Compound & Symmetry & Method & Result \\
\hline
orthorhombic ordered Nb0.25Ta0.75Si & No. 25 & PBE & crystal density 9.660 g/cm³; average distance from each atom to its closest neighbor 2.668 Å; lattice parameter a 3.251 Å; lattice parameter b 7.999 Å; c 4.945 Å; ⟨d⟩ from the Nb site to its 10 NNs 2.785 Å \\
trigonal Cd2YGe2 & No. 164 & PBE & crystal density 6.430 g/cm³; average distance from each atom to its closest neighbor 2.785 Å; lattice parameter a 4.443 Å; c 6.934 Å; ⟨d⟩ from the Cd site to its 4 NNs 2.775 Å \\